DFT results

Formula; System; Method; Result
4H-silicon carbide; B–O defect pair (B(C)–O(i)), 4H polytype, charge +2, spin 1/2, on the quasi-cubic site of C, about Cs symmetry; r2SCAN on HSE06 geometries; "sum of B atomic spin populations 0.25 electrons; sum of C atomic spin populations 0.40 electrons; sum of O atomic spin populations 0.11 electrons; sum of Si atomic spin populations 0.23 electrons"
cubic boron nitride; N-site vacancy, charge +2, spin 1/2, about Td symmetry; DD-PBE0 on HSE06 geometries; "sum of B atomic spin populations 0.81 electrons; sum of N atomic spin populations 0.19 electrons"